DFT results

With DFT-PBEsol, we obtain for Ga-substituted polar orthorhombic Hf0.5Zr0.5O2 with Ga on 6.25% of cation sites and 1.56% of the O sites vacant to compensate it (ε = +1% (biaxial), (001) film, Hf15Zr15Ga2O63 SQS supercell, uniform P reversal, oxygen moving across the cation planes via a Pbcm structure) (remark: the same calculation in r2SCAN+rVV10 missed its lab check; real films switch at far lower fields) an intrinsic coercive field from max. dE/dP along the path, forward switching of 17.0 MV/cm and a theoretical intrinsic coercivity from the steepest slope of the polarization-reversal path, backward of 15.3 MV/cm.

With DFT-PBEsol, we obtain for HfO2 in space group Pca2₁ (No. 29) (+2% biaxially strained (111) film, homogeneous polarization reversal, O ions traversing the metal planes, Pbcm path) (remark: the same calculation in r2SCAN+rVV10 missed its lab check; real films switch at far lower fields) an intrinsic coercive field from max. dE/dP along the path, forward switching of 18.3 MV/cm and a theoretical intrinsic coercivity from the steepest slope of the polarization-reversal path, backward of 18.3 MV/cm.